Formula, Space group, Functional, Remark, Result
V3B4, Immm, linear response in r²SCAN, -, electron-phonon coupling constant λ (r2SCAN) 0.28
Cu12VAs3S16, "R3c, #161", DFT-HSE06, -, calculated electronic band gap 1.6 eV
Cu2CdSiS4(001), "I-42m, #121", r²SCAN+rVV10, -, surface energy per unit area 0.5 J m⁻²
Ag2Bi2O3, "C2, #5", r²SCAN+rVV10, -, formation energy -0.9 eV per atom
Li3CaTeI3, "Pm, #6", DFT-r2SCAN, -, modulus of elasticity in shear 7 GPa; elastic modulus 17 GPa
SrSc3As3, C2/m, DFT-r2SCAN, -, magnetization M 0.0 μB/atom
AlSnTaO6, "P-42_1m, #113", r²SCAN+rVV10, -, mean atomic volume 11 Å³ per atom
NiAu2ZrO4, Pm, r²SCAN+U, the magnetic order is undecided, magnetization M 0.2 μB/atom